Computed values

Compound  Case  Functional  Remark  Stable charge state at the VBM of Si0.25Ge0.75 [e]  Lowest-energy charge state with the Fermi level at the Si0.25Ge0.75 CBM [e]
interstitial H near the interface of SiO2 on relaxed Si0.25Ge0.75(001)  1.0 Å into the amorphous SiO2 from interface 2, bonded to 1 Ge + 1 Si at charge +1, bonded to 1 Si at charge -1  hybrid DFT (HSE06)  one site in one model; shallow levels aren't counted; its depth differs with its charge  1  -1